WHfZrO6 (P312, #149) / rMS-RPBEl / atomic volume 12 Å³ per atom
LiScAuAl (F-43m, #216) / HSE06 / single-crystal elastic constant C44 92.68 GPa / Poisson's ratio (Hill) 0.226 / longitudinal sound speed in the polycrystalline material 5.168 km s⁻¹ / S-wave velocity of the polycrystalline material 3.076 km s⁻¹ / Debye temperature (elastic) 399.0 K
TiV3C2 (P3m1, #156), at the lattice parameters of TiTa3C2 / mBEEF / electronic DOS in a window of about ±0.2 eV centered on the Fermi energy 0.620 states/eV per atom / spin polarization near EF -22.98 % / largest local magnetic moment (spin contribution) 1.000 μB
magnesium chromate(VI) (MgCrO4) (I4_1/amd, #141) / r2SCAN / average electron effective mass 1.55 mₑ
ZnAl2GeN4 (Pm, #6) / r2SCAN / a-axis lattice constant 5.092 Å / cell parameter along the b axis 3.118 Å / lattice constant c 5.498 Å / density 4.718 g/cm3 / mean nearest-neighbour distance 1.867 Å / conventional-cell β 90.03 deg
Cu2AgAl3O6 (C2/m) / LDA / calculated VBM–CBM gap 1.9 eV
Ag2Ga2TeS3 (C2, #5) / r2SCAN / average electron effective mass 0.15 mₑ
Cu2ZnSiSe4 (I-42m) / PBEsol (remark: doubtful) / average κL at 300 K 6.412 W m⁻¹ K⁻¹ / lattice thermal conductivity perpendicular to the c axis at 300 K 6.569 W m⁻¹ K⁻¹ / lattice thermal conductivity κL along c at 300 K 6.100 W m⁻¹ K⁻¹ / directionally averaged lattice thermal conductivity at 300 K without isotope scattering 6.512 W m⁻¹ K⁻¹